Computed values

Calculations on LaH3 (space group P63/mmc) with DFT (PBEsol) yield a mean atomic volume of 12 A^3/atom.

Calculations on Tl2SiSe3 (space group P-1) with MACE-MPA-0 (machine-learned potential) yield a heat of formation of -0.5 eV per atom.

Calculations on the point defect V_{Ge}^0 (site 1 of 2) in SnGe3O8 (space group P2/m) (48-atom cell, from the pure elements) with r²SCAN+D3(BJ) yield a defect formation energy of 12.6 eV.

With SevenNet-0 (machine-learned potential), we obtain for the point defect V_{Ni}^0 (site 2 of 2) in Ni3CoSi8 (space group Cmmm) (24-atom cell, from the pure elements) a defect formation energy of 2.0 eV.

Calculations on the (100) surface of Zr2TaSi2 (space group P4/mbm) (10.2 Å film) with HSE06 hybrid DFT (remark: doubtful: it includes the strain energy of another functional's geometry) yield a surface energy of 2.8 J/m².

Calculations on Ir4YMg (space group F-43m) with DFT-LDA yield a D(E) averaged from about 0.4 eV below to about 0.4 eV above EF of 0.821 states/eV per atom.

With optPBE-vdW, we obtain for Rh2Ca2Sb (100) (space group C2/c) (9.6 Å film) a D(E) averaged from about 0.2 eV below to about 0.2 eV above EF of 0.395 states/eV per atom.

With EAM (force field), we obtain for Ag3Au8 (space group C2/m) a lowest q = 0 optical phonon frequency ν_opt (minus sign if imaginary) of 40.00 cm^-1.

With r²SCAN+rVV10, we obtain for K2H6CoP2O8 (space group C2/m) a largest single-site spin moment (m_max) of 2.662 Bohr magnetons.

Calculations on Tl2K4Rb2SeCl7 (space group P1) (middle pair) with MACE-MPA-0 (machine-learned potential) yield a pair association energy (negative favors association) of -0.363 eV.

Calculations on the point defect V_{Ga}^0 in GaCa3N (space group Pm-3m) (35-atom cell) with DFT-LDA yield a D(E) averaged from about 0.4 eV below to about 0.4 eV above EF of 0.685 states/eV per atom.

Calculations on Nb5Ta3N8 (space group P-6m2) with PET-OMAD-S (machine-learned potential) yield a shear modulus (VRH average) of 177.6 GPa, an E_Hill of 445.6 GPa, an elastic tensor component C11 of 520.5 GPa, an elastic tensor component C12 of 201.1 GPa, an elastic tensor component C13 of 184.9 GPa and an elastic tensor component C33 of 539.5 GPa.

With r2SCAN meta-GGA, we obtain for In6Ti6P2N (space group C2/m) a mean atomic volume of 19 A^3/atom.

Calculations on Pd4LaSr3As4 (space group C2/m) with r2SCAN meta-GGA yield a density of 6.684 g/cm³, a mean nearest-neighbour (NN) spacing of 2.749 Å, a cell parameter a of 18.92 Å, a b lattice parameter of 4.309 Å, a c-axis lattice parameter of 7.476 Å and a conventional unit cell angle β of 113.3 °.

Calculations on the point defect F_{O} in Bi3Se3O (space group P63/m) (1 in 4) with r²SCAN+D3(BJ) (remark: doubtful) yield a D(E) averaged from about 0.4 eV below to about 0.4 eV above EF of 0.374 states/eV per atom.

Calculations on Zn3CdS2Te2 (11-20) (space group P3m1) (4.1 Å film) with PET-MAD-S 1.6 (machine-learned potential) yield a surface energy of 0.3 J/m².

With MS0, we obtain for CrTi4CN4 (space group R3m) a D(E) averaged from about 0.4 eV below to about 0.4 eV above EF of 0.308 states/eV per atom, a spin polarization ratio near the Fermi energy of -5.63 % and a largest single-site spin moment (m_max) of 2.624 Bohr magnetons.

With r²SCAN+SOC, we obtain for the point defect Sn_{Sb} in Ga2Zr5Sb (space group Fmmm) (1 in 4) a substitution energy E_sub of 0.7 eV.

Calculations on the point defect Al_{Ag} in α′-InAg3 (1 in 24) with MACE-MPA-0 (machine-learned potential) yield a substitution energy E_sub of 0.2 eV.

Calculations on the (110) surface of W4Mo5 (space group I4/mmm) (6.7 Å film) with HSE06 hybrid DFT (remark: doubtful: it includes the strain energy of another functional's geometry) yield a surface energy of 3.5 J/m².

Calculations on VTlK2Se4 (100) (space group I-42m) (7.8 Å film) with DFT (PBEsol) yield a surface energy of 0.2 J/m².

Calculations on the point defect Bi_{Se} in silver indium selenide (space group R-3m) (3.85% Bi) with BEEF-vdW yield a D(E) averaged from about 0.4 eV below to about 0.4 eV above EF of 0.312 states/eV per atom.

With HSE06 hybrid DFT, we obtain for the (010) surface of Zn2SeTe (space group Cm) (6.2 Å film) a theoretical min. direct gap of 2.753 eV. In the lab, bulk ZnSe0.5Te0.5 (alloy, F-43m) shows a band gap of 2.3 eV.

Calculations on SnHgCu2SeS3 (space group Cm) with HSE06 hybrid DFT yield a heat of formation of -0.4 eV per atom.